Within PBEsol, TlLi₂AsI₆ [#148] (remark: without LO-TO splitting) is found to have an ω_max(Γ) of 250 cm-1.
A (11-20) slab of AgYSe₂ [#164] (t_film = 4.0 Å) was studied in HSE06+BSE, where its E_B of the lowest-lying direct exciton equals 1.131 eV and its energy of the lowest optically active exciton equals 2.048 eV.
The (001) surface of Pt8PdAl2 [C2/m] (11.9 Å film) was studied in r²SCAN+SOC, where its DOS within ~0.2 eV of E_F equals 0.777 states/eV per atom.
SnRh₃ [#194] was studied in OFR2 (remark: doubtful: it includes the strain energy of another functional's geometry), where its formation energy from the elements equals -0.24 eV per atom.
The (10-10) surface of Sc2S3 [R-3c] (7.4 Å film) was studied in HSE06, where its EA equals 4.26 eV.
In₂S [#11] was studied in r²SCAN, where its K_0 equals 43 GPa.
HgTl₂Br₄ [#12] was studied in HSE06, where its minimum interatomic distance equals 2.494 Å.
Within r²SCAN, a (10-10) slab of Ag₅Se [#189] (t_film = 17.5 Å) is found to have a specific surface energy of 0.56 J m⁻².
Ge substituting for In (site 1 of 2) in InGaAlSb3 [P3m1] (1 in 6) was studied in HSE06, where its calculated widest DOS gap near the Fermi level E_F equals 0.337 eV and its calculated E_LUMO − E_HOMO equals 0.000 eV.
The neutral V_Zn defect in ZnRh₃Nb₂ [#123] (vs. pure elements, 24 atoms/cell) was studied in r²SCAN, where its E_form equals 2.26 eV.
The neutral Nᵢ defect in TiZrN [#12] (vs. pure elements, 36 atoms/cell) was studied in LDA (remark: doubtful: it includes the strain energy of another functional's geometry), where its E_form equals -4.55 eV.
Rh₃TiSc₂ [#123] was studied in MACE-MPA-0 (machine-learned potential), where its cell volume per atom equals 16.2 A^3/atom.
Within BEEF-vdW, the Ni_Co defect in ZnCo₂Ge [#123] (substitution level 1/16) (remark: doubtful: it includes the strain energy of another functional's geometry) is found to have an energy of substitution of -0.34 eV.
SnHfCd₂O₆ [#14] was studied in r²SCANh, where its calculated E_g equals 3.44 eV.
The Ga_Zn defect in ZnSc₂Y [#123] (substitution level 1/8) was studied in HSE12, where its DOS within ~0.4 eV of E_F equals 0.701 states/eV per atom.
The Cl_S defect (site 2 of 6) in ScAs₃S₆ [#11] (substitution level 1/24) was studied in LDA (remark: doubtful: it includes the strain energy of another functional's geometry), where its energy of substitution equals 0.11 eV.